MgIn2Se4 (Fd-3m) by r2SCAN+rVV10 -> static relative permittivity 13
monoclinic BaTaVO₆ (Pc) by DD-r2SCANH with spin-orbit coupling -> minimum direct energy gap less the fundamental gap with the dielectric-dependent hybrid DD-r²SCANH 0.14 eV
hexagonal ordered Rb₀.₂₅K₀.₇₅Te (P-6m2) by hybrid DFT (HSE06) -> calculated minimum direct band gap 1.00 eV
orthorhombic ordered Sc₀.₂₅Al₀.₇₅N (Pmn2₁) by hybrid DFT (HSE06) -> calculated band-gap energy 5.1 eV
tetragonal sulfur dioxide (P4₁2₁2) by r2SCAN+rVV10 -> magnetic moment per atom 0.0 μB per atom
orthorhombic BaRhPd (Imma) by DFT (r2SCAN) -> heat of formation -0.4 eV/atom
orthorhombic Sr₂Ca₄In₃N₃ (Cmcm) by r2SCAN+rVV10 -> heat of formation -0.8 eV/atom
CaPdHg2 (Fm-3m) by DFT (r2SCAN) -> heat of formation -0.5 eV/atom